1. trigonal Se (space group P3221), -0.5% biaxial strain in the (0001) plane: r2SCAN+D3(BJ) energy relative to the unstrained cell 0.145 meV/atom, mean in-plane stress, positive in tension -0.099 GPa
2. Si4GeC3 (space group Cm), -0.75% uniaxial strain along [010]: MACE-MPA-0 (machine-learned potential) energy relative to the unstrained cell 0.516 meV/atom, uniaxial stress, positive in tension -1.704 GPa
3. barium calcium titanium oxide BaCaTi2O6 (space group P4/mmm), +1% uniaxial strain along [110], other dimensions held: r2SCAN energy relative to the unstrained cell 1.104 meV/atom, uniaxial stress, positive in tension 3.395 GPa
4. HgGeTe2, two-dimensional crystal, +2.4% biaxial strain in its plane: r2SCAN+D3(BJ) energy relative to the unstrained cell 2.856 meV/atom, mean in-plane stress, positive in tension 0.767 N/m
5. SnGe3 (space group R3m), +0.5% biaxial strain in the (0001) plane: GFN1-xTB (tight binding) energy relative to the unstrained cell 0.482 meV/atom, mean in-plane stress, positive in tension 0.584 GPa
6. Na2HCl (space group R-3m), -2.4% biaxial strain in the (0001) plane: PBEsol energy relative to the unstrained cell 3.605 meV/atom, mean in-plane stress, positive in tension -1.304 GPa
7. ordered In0.5Ga0.5Te (space group I222), +2% biaxial strain in the (100) plane: PET-OMat-S (machine-learned potential) energy relative to the unstrained cell 2.663 meV/atom, mean in-plane stress, positive in tension 0.656 GPa
8. HfTiSi4 (space group Amm2), +2% uniaxial strain along [001]: SevenNet-0 (machine-learned potential) energy relative to the unstrained cell 1.714 meV/atom, uniaxial stress, positive in tension 1.801 GPa
9. In3Ga2As2Sb3 (space group Cm), +1.5% uniaxial strain along [100]: SevenNet-l3i5 (machine-learned potential) energy relative to the unstrained cell 1.119 meV/atom, uniaxial stress, positive in tension 0.775 GPa
10. RbCu4Te3 (space group P4/mmm), +1.5% biaxial strain in the (001) plane: PET-MAD-S 1.6 (machine-learned potential) energy relative to the unstrained cell 1.435 meV/atom, mean in-plane stress, positive in tension 0.630 GPa
11. ordered ZnS0.5Se0.5 (space group P3m1), +2.25% biaxial strain in the (0001) plane, other dimensions held: MACE-MPA-0 (machine-learned potential) energy relative to the unstrained cell 9.789 meV/atom, mean in-plane stress, positive in tension 2.996 GPa
12. zircon lutetium orthovanadate, +4.5% uniaxial strain along [001]: PET-OMat-S (machine-learned potential) energy relative to the unstrained cell 17.07 meV/atom, uniaxial stress, positive in tension 8.774 GPa
13. ordered Ge0.25Si0.75 (space group Pmc21), +6.75% shear strain between [001] and [100]: Tersoff (force field) energy relative to the unstrained cell 14.02 meV/atom, shear stress 3.186 GPa
14. Ga3N2P (space group P3m1), -2% biaxial strain in the (0001) plane: PET-OMAD-S (machine-learned potential) energy relative to the unstrained cell 8.819 meV/atom, mean in-plane stress, positive in tension -5.205 GPa
15. HfZr2NbO8 (space group P-4m2), -0.75% biaxial strain in the (001) plane: PBE energy relative to the unstrained cell 2.359 meV/atom, mean in-plane stress, positive in tension -4.199 GPa
16. TiO2 (space group Fd-3m), +1.5% biaxial strain in the (001) plane: PBE energy relative to the unstrained cell 2.035 meV/atom, mean in-plane stress, positive in tension 0.923 GPa